crystal  system  method  remark  result
the gas-phase dissociative electron attachment e⁻ + C2F5COF → CF3CF2CO + F⁻  parent molecule: pentafluoropropionyl fluoride  ωB97M-V//ωB97X-D3(BJ)  not checked against measurements  0 K thermochemical limit for the reaction 1.73 eV
BCl3/aminated m-HfO2(001) (3.8 μ-NH2 and 3.8 μ-OH per nm²)  coverage 0.95 per nm², intact  r2SCAN+rVV10  the surface is metastable, as it has a lower form  slab deformation energy 1.29 eV; molecular deformation energy on adsorption 2.26 eV; interaction energy of the deformed adsorbate and surface -5.20 eV; nonlocal correlation contribution to the adsorption energy (dispersion) -0.43 eV; ΔE_ZPE on adsorption 0.03 eV; largest harmonic wavenumber of the adsorbed species 1027 cm^-1